DFT results

- Zn2SnO4 (P4122) with 12.5% of the Zn sites occupied by Ta (3.1×10²¹ cm⁻³), ordered array of neutral impurities, 6 nearest-neighbor O, pure host's r2SCAN lattice, local symmetry 1, spin-orbit coupling neglected: LAK on r2SCAN geometries (remark: not checked against measurements; its carriers are neither clearly free nor bound) band centre of the minority-spin Ta d states in the conduction band above the VBM 5.54 eV, lower edge of the minority-spin Ta d resonance in the conduction band relative to the valence band maximum 4.88 eV, maximum energy of the minority-spin Ta d level within the conduction band above the VBM 6.29 eV, fractional occupation of the conduction-band Ta d level in the minority spin channel 0.0 %, percentage of the minority-spin Ta d level in the conduction band residing on the Ta atom 49 %
- rutile GeO2 (P42/mnm) with Ta on 6.25% of the Ge sites (2.2×10²¹ cm⁻³), periodic array of neutral dopants, at the undoped r2SCAN lattice, no spin-orbit coupling: TASK on r2SCAN geometries (remark: not checked against measurements) band centre of the minority-spin Ta d states in the conduction band above the VBM 6.06 eV, lower edge of the minority-spin Ta d resonance in the conduction band relative to the valence band maximum 5.50 eV, maximum energy of the minority-spin Ta d level within the conduction band above the VBM 6.80 eV, fractional occupation of the conduction-band Ta d level in the minority spin channel 0.0 %, percentage of the minority-spin Ta d level in the conduction band residing on the Ta atom 60 %